First-principles data

Ca2ZnTe3 (P-3m1, no. 164) was studied in PET-MAD-S 1.6 (machine-learned potential), where its single-crystal elastic constant C11 equals 56.44 GPa, its single-crystal elastic constant C12 equals 43.97 GPa, its single-crystal elastic constant C13 equals 29.67 GPa, its single-crystal elastic constant C33 equals 76.66 GPa and its single-crystal elastic constant C44 equals 18.72 GPa.